DFT results

According to r²SCAN with HSE06 band edges, Bi on Ga's site in luzonite Ga3AlAs4 (P-43m) (an ordered alloy, in the growth that favours it most, with chemical potentials relative to the elements of 0 eV for Bi and -0.85 eV for Ga) (remark: the defect may not keep this charge in a larger cell; not checked against measurements) has an E$_{form}$ at the VBM (q = -1) of 3.88 eV.